- trigonal ZrTi<sub>4</sub>Se<sub>10</sub> [P-3m1, trigonal]: DFT-HSE06 (remark: doubtful: it includes the strain energy of another functional's geometry) formation energy -1.32 eV per atom
- trigonal YScH<sub>2</sub>ClI<sub>3</sub> [P3m1, trigonal]: DFT (LDA) (remark: doubtful: it includes the strain energy of another functional's geometry) formation energy -1.55 eV per atom